Simulation summary

transition-state theory on r2SCAN+rVV10 run on amorphous HfO₂ surface bearing 6.7 OH groups per nm², tetrakis(dimethylamido)hafnium adsorbed on a full inhibitor layer of bis(dimethylamino)dimethylsilane (bound by SiMe2(NMe2)2 + H* → SiC4H12N* + C2H7N; 1.7 per nm²), less one molecule per cell,, A = 1.19 nm², P = 10 Pa (remark: not checked against measurements; one patch of a glass that a learned potential made; with estimated vibrations) finished: base-10 logarithm of the equilibrium fractional coverage of the intact adsorbate at 250 °C, without reactions = -2.1
RPBE + Boltzmann transport run on half-Heusler MgPdSb in #216 (remark: the same calculation in r2SCAN missed its lab check) finished: phonon contribution to the electrical resistivity at 295 K = 12.3 uOhm cm, phonon contribution to the electrical resistivity at 373 K = 15.7 uOhm cm, phonon contribution to the electrical resistivity at 673 K = 28.7 uOhm cm
PBEsol ΔSCF on r2SCAN+rVV10 geometries run on Ru(0001), with a quarter layer of O in hcp hollows (2×2), N atom (bonded to 2 C and Sn, and to Ru of the surface; one of 2 alike) of intact adsorbed Sn(NMe2)4, coverage 0.99 per nm² (remark: its lab check passed, but had no case like this; at best metastable, as a reacted form is lower; a bond of the surface opens) finished: N 1s binding energy (referenced to the Fermi level, calibrated to one measured line) = 397.59 eV
transition-state theory on r2SCAN+rVV10 run on clean (110) surface of molybdenum, HfCl4 adsorbed on a full inhibitor layer of aniline (bound by aniline → C6H6N* + ½ H2; 2.6 per nm²), lateral cell area: 1.54 nm² (remark: not checked against measurements; with estimated vibrations) finished: Arrhenius E_des for intact molecular desorption at 250 °C = 0.60 eV, base-10 logarithm of the Arrhenius A factor for non-dissociative desorption in s⁻¹ at 250 °C = 17.1, log10(k_des/s⁻¹) for molecular desorption at 150 °C = 9.9, log10(k_des/s⁻¹) for molecular desorption at 250 °C = 11.3, log10(k_des/s⁻¹) for molecular desorption at 350 °C = 12.2
r2SCAN-D4//ωB97X-D3(BJ) run on gaseous NbF2Cl2, name: dichlorodifluoroniobium (remark: not checked against measurements) finished: first vertical ionization energy = 8.12 eV, adiabatic ionization energy = 7.81 eV, E(neutral) − E(anion) with both at the neutral equilibrium geometry = 1.11 eV
r2SCAN+rVV10 run on amorphous TiO₂ surface bearing 4.1 OH groups per nm², full inhibitor layer of aniline (bound by aniline + OH* → C6H6N* + H2O), grafting density 2.7 molecules/nm², 1.46 nm² simulation cell (remark: this method missed its lab check on layers' densities and losses; one patch of a glass that a learned potential made; the full layer is unfavourable at 200 °C and 100 Pa) finished: average reaction energy per molecule = 0.32 eV, reaction energy of putting back the most weakly held molecule = 0.28 eV
r2SCAN run on ordered Hf₀.₅Zr₀.₅O₂ in #65, interstitial As atom finished: Bader charge on As for defect charge state q = +5 = 2.81 e, Bader charge on As for defect charge state q = -1 = -0.31 e, Bader charge on As for defect charge state q = -3 = -1.34 e, Bader charge on As for defect charge state q = -4 = -1.42 e, Bader charge on As for defect charge state q = -5 = -1.49 e
HSE06-D3(BJ)//r2SCAN+rVV10 run on amorphous SiO2 with 4.1 OH per nm², (ethylcyclopentadienyl)(pyrrolyl)ruthenium adsorbed on a full inhibitor layer of acetic acid (bound by AcOH + OH* → C2H3O2* + H2O; 3.4 per nm²), 1.45 nm² cell (remark: not checked against measurements; one patch of a glass that a learned potential made; the slab has a lower form) finished: E_ads of the molecule (negative = bound) = -0.76 eV
r2SCAN-D4//ωB97X-D3(BJ) run on gas-phase dissociative electron attachment e⁻ + Bi(OMe)3 → Bi(OMe)2⁻ + OCH3 (remark: not checked against measurements) finished: thermochemical onset at 0 K = 1.19 eV
ωB97M-V without VV10//ωB97X-D3(BJ) run on gaseous Te(NHMe)2, name: bis(methylamido)tellurium (remark: not checked against measurements) finished: static electronic polarizability (αxx + αyy + αzz)/3 = 12.6 Å^3
r2SCAN+rVV10 run on cation-deficient wurtzite Al₀.₇₅Sc₀.₂₅N with 2.08% of cation sites vacant to compensate Si on 6.25% of cation sites, (0001) growth plane, -2% biaxial strain, disorder represented by a single quasi-random Al₃₂Sc₁₂Si₃N₄₈ supercell finished: Bader charge of Al (average) = 2.50 e, Bader charge of Sc (average) = 1.88 e, Bader charge of Si (average) = 3.14 e, Bader charge of N (average) = -2.33 e
HSE06 on r2SCAN geometries run on a-In–Ga–Zn–O with cation ratio In:Ga:Zn = 2:3:1, O atom (bonded to 1 In, 1 Ga and 1 Zn; 2.74 Å from the defect) at an O vacancy holding one H (charge +1; as H on metal; the missing O was bonded to 1 In, 2 Ga and 1 Zn; nearest metals Ga at 2.0 Å, Ga at 2.2 Å, Zn at 2.2 Å, In at 2.6 Å and Ga at 2.9 Å) (remark: such values missed their lab check; a learned potential made the glass; includes a lasting rearrangement of the glass) finished: NQCC C_Q for ¹⁷O = 6.01 MHz
r2SCAN+rVV10 run on one aluminum atom on free-standing monolayer 1H-MoS₂ with one molybdenum vacancy, adatom at its binding site finished: atoms-in-molecules (AIM) charge on Al = 2.38 e, Hirshfeld magnetic moment of Al = 0.08 Bohr magnetons, total magnetization = 3 Bohr magnetons, d_min(Al–S) = 2.41 Å
rev-vdW-DF2 run on pristine (110) facet of W, ordered monolayer of the thiol C4H10S (R-SH → RS* + ½ H2, R = butyl), 4.72 × 10¹⁴ molecules/cm², 1 per cell (remark: this kind of calculation missed its lab check; such changes were mostly too negative) finished: work function shift ΔΦ on coating = -1.99 eV
rev-vdW-DF2 run on pseudomorphically strained Al thin film on an adsorbate-free TiN(100) substrate (remark: the same calculation in r2SCAN+rVV10 missed its lab check on wetting) finished: film growth energy per atom for ML 1 with unstrained bulk metal as the reference (negative sign = wetting) = 0.09 eV, layer-resolved formation energy per atom, ML 2, relative to unstrained bulk metal = 0.11 eV, layer-resolved formation energy per atom, ML 3, relative to unstrained bulk metal = 0.16 eV, areal energy cost of depositing the first monolayer from the bulk metal (negative if favorable) = 0.17 J/m², adsorption energy per atom of the first monolayer, free-atom reference (positive = exothermic) = 3.25 eV
CCSD(T)//PBE0-D3(BJ) run on gas-phase reaction SiCl2(CH3)2 → SiCl2(CH2)(CH3) + H (remark: not checked against measurements) finished: enthalpy change for the reaction at 298 K = 427.1 kJ/mol